Task: estimate the TM result for the Ge2 Ni2 Zr1 (100) surface (P4/nmm) (3.8 Å film) (remark: doubtful: it includes the strain energy of another functional's geometry).
Answer: surface energy 1.82 J/m2

Q: What does r²SCAN+SOC give for the (10-10) surface of Y3PtZn2 (P-3m1) (8.5 Å film)?
A: The surface energy is 1.21 J/m2.

Q: What does HISS give for the Ga2 Hf1 Nb2 (100) surface (P4/mbm) (7.0 Å film) (remark: doubtful: it includes the strain energy of another functional's geometry)?
A: The surface energy is 2.81 J/m2.

Task: estimate the LDA result for the dimagnesium silicide (111) surface (Fm-3m) (14.6 Å film) (remark: doubtful: it includes the strain energy of another functional's geometry).
Answer: surface energy 0.69 J/m2

Q: What does r²SCAN+SOC give for the C4 Nb2 Ta1 W1 (11-20) surface (R3m) (6.3 Å film) (remark: doubtful: it includes the strain energy of another functional's geometry)?
A: The surface energy is 3.00 J/m2.

Task: estimate the HSEsol result for the Cr6 Ta7 (10-11) surface (R-3m) (8.4 Å film) (remark: doubtful: it includes the strain energy of another functional's geometry).
Answer: surface energy 3.44 J/m2

Task: estimate the r²SCAN+SOC result for the (100) surface of BaPdP (I41md) (6.6 Å film).
Answer: surface energy 0.93 J/m2

Q: What does HSE06 give for the N5 Sc1 Zr4 (110) surface (I4/m) (15.2 Å film) (remark: doubtful: it includes the strain energy of another functional's geometry)?
A: The surface energy is 2.32 J/m2.

Q: What does PET-MAD-S 1.6 (machine-learned potential) give for the In1 N1 Sr1 (100) surface (P4/nmm) (3.8 Å film)?
A: The surface energy is 0.70 J/m2.

Q: What does HSE06 give for the Ge1 O8 Si1 Sn2 (100) surface (Imm2) (9.7 Å film)?
A: The surface energy is 0.97 J/m2.

Q: What does PBEsol give for the Al2 Mo3 W3 (10-10) surface (R32) (4.0 Å film)?
A: The surface energy is 2.99 J/m2.

Task: estimate the PBEsol result for the Cl1 Cs1 O2 (100) surface (Cmcm) (9.7 Å film).
Answer: surface energy 0.19 J/m2

Q: What does AM05 give for the Bi1 Ca1 Na3 Sb2 Sr2 (010) surface (Amm2) (7.0 Å film) (remark: doubtful: it includes the strain energy of another functional's geometry)?
A: The surface energy is 0.70 J/m2.

Task: estimate the PET-OMat-S (machine-learned potential) result for the Co2 N2 Sr1 (100) surface (I4/mcm) (6.0 Å film).
Answer: surface energy 1.74 J/m2

Task: estimate the WC result for the Cu1 Pt5 (110) surface (C2/m) (10.7 Å film) (remark: doubtful: it includes the strain energy of another functional's geometry).
Answer: surface energy 2.31 J/m2

Q: What does r²SCAN+SOC give for the Al1 Cu1 Lu1 (10-10) surface (P-62m) (6.0 Å film) (remark: doubtful: it includes the strain energy of another functional's geometry)?
A: The surface energy is 1.76 J/m2.

Task: estimate the HSE06 result for the Cr1 N3 Ti1 Zr1 (110) surface (I4mm) (4.3 Å film) (remark: doubtful: it includes the strain energy of another functional's geometry).
Answer: surface energy 1.15 J/m2

Q: What does PET-OMAD-S (machine-learned potential) give for the (11-20) surface of Cd2SSe (P3m1) (4.2 Å film)?
A: The surface energy is 0.30 J/m2.

Task: estimate the PET-OMat-S (machine-learned potential) result for the O6 Rh2 W1 (001) surface (P4_2/mnm) (4.5 Å film).
Answer: surface energy 1.76 J/m2

Q: What does PBEsol give for the Al2 As4 In3 Sb1 (010) surface (Imm2) (4.3 Å film)?
A: The surface energy is 0.51 J/m2.

Task: estimate the PET-OMAD-S (machine-learned potential) result for the Bi1 K1 Se1 Te1 (11-20) surface (R3m) (4.4 Å film).
Answer: surface energy 0.23 J/m2

Task: estimate the PBEsol result for the Al1 In2 P1 Sb2 (100) surface (I-4m2) (8.8 Å film).
Answer: surface energy 0.54 J/m2

Task: estimate the r2SCAN result for the Hf2 N3 Sc1 (10-10) surface (P-3m1) (13.7 Å film).
Answer: surface energy 3.08 J/m2

Q: What does MACE-MPA-0 (machine-learned potential) give for the Au1 Mg4 Pt1 Rh2 (10-10) surface (R-3m) (5.1 Å film)?
A: The surface energy is 1.39 J/m2.

Task: estimate the HSE06 result for the Fe2 Mg1 Sc3 (110) surface (P4/mmm) (4.4 Å film) (remark: doubtful: it includes the strain energy of another functional's geometry).
Answer: surface energy 1.68 J/m2

Q: What does LDA give for the Cd1 O3 Sn1 Zn1 (010) surface (P2_1/m) (4.4 Å film) (remark: doubtful: it includes the strain energy of another functional's geometry)?
A: The surface energy is 0.91 J/m2.

Task: estimate the PBEsol result for the C1 Ti4 (10-11) surface (R-3m) (5.1 Å film).
Answer: surface energy 2.19 J/m2

Q: What does PBEsol give for the lead(II) titanate (010) surface (C2/m) (7.6 Å film)?
A: The surface energy is 0.52 J/m2.

Q: What does HISS give for the Cd4 Mg1 Se5 (100) surface (I-4) (4.8 Å film) (remark: doubtful: it includes the strain energy of another functional's geometry)?
A: The surface energy is 0.56 J/m2.

Q: What does HSE12s give for the Ni3 Rh2 (001) surface (Immm) (12.8 Å film) (remark: doubtful: it includes the strain energy of another functional's geometry)?
A: The surface energy is 0.79 J/m2.

Q: What does MACE-MPA-0 (machine-learned potential) give for the Bi1 Cu1 O2 (010) surface (C2/m) (9.0 Å film)?
A: The surface energy is 0.25 J/m2.

Q: What does EAM (force field) give for the Pd1 Ta1 (100) surface (P4/nmm) (9.8 Å film)?
A: The surface energy is 2.01 J/m2.